otherwise H-terminated Si(110), band of the Si-H stretch of SiH bonded to three Si (2 modes per cell) at the reacting site after the step Si2H6(g) → SiH3* + SiH3* (at two bonded surface atoms (bare Ge and bare Ge)), 1.3 nm² per periodic cell by r²SCAN+rVV10 (remark: the product may have lower forms) => mean bond length ⟨r⟩ of the stretching bonds 1.492 Å, longitudinal interatomic force constant (Cartesian IFC) of the bond 15.9 eV/Å²
amorphous SiO2 with a surface OH density of 4.1 nm⁻², band of the O-H stretch of hydrogen-bonded OH bonded to Si (mixed with the C-H stretch of CH3 bonded to N; the 3rd highest in wavenumber of 3 such; one mode per cell) at the reacting site before the step O-H* + O-SiMe2(NMe2)* → (O)2SiMe2* + HNMe2 (earlier: SiMe2(NMe2)2 binds at O-H and loses NMe2 as HNMe2), 1.5 nm² per periodic cell by DFT-PBEsol (remark: one small patch, and a learned potential made the glass) => mean bond length ⟨r⟩ of the stretching bonds 1.023 Å
NH2/H-terminated AlN(10-10) (one NH2 on each surface Al, one H on each surface N), band of the Al-N stretch of NH2 bonded to Al (mixed with the motion of the slab's own bonds; the lower in wavenumber of 2 such; 2 modes per cell) at the reacting site before the step N-H* + MoO2Cl2 → N-MoO2Cl* + HCl, 0.9 nm² per periodic cell by rev-vdW-DF2 => mean bond length ⟨r⟩ of the stretching bonds 1.844 Å
hydroxylated α-Al2O3(0001), with 15.3 bridging OH per nm², band of the antisymmetric C-H stretch of CH3 bonded to Si (4 modes per cell) at the reacting site after the step O-H* + SiMe2(NMe2)2 → O-SiMe2(NMe2)* + HNMe2, 1.4 nm² cell by DFT-PBEsol (remark: the product may have lower forms) => mean bond length ⟨r⟩ of the stretching bonds 1.104 Å
Mo(110), with half a layer of O in threefold hollows (2×1), band of the antisymmetric Mo-O stretch of O bonded to three Mo (the higher in wavenumber of 2 such; 8 modes per cell), 1.1 nm² per periodic cell by rev-vdW-DF2 => mean bond length ⟨r⟩ of the stretching bonds 2.052 Å
β-Si3N4(0001) surface terminated with 6.0 NH2 and 6.0 NH per nm², band of the symmetric N-H stretch of weakly hydrogen-bonded NH2 bonded to Si (the higher in wavenumber of 2 such; 3 modes per cell) at the reacting site after the step N-H* + MoCl5 → N-MoCl4* + HCl, 1.5 nm² per periodic cell by rev-vdW-DF2 (remark: the product may have lower forms) => mean bond length ⟨r⟩ of the stretching bonds 1.021 Å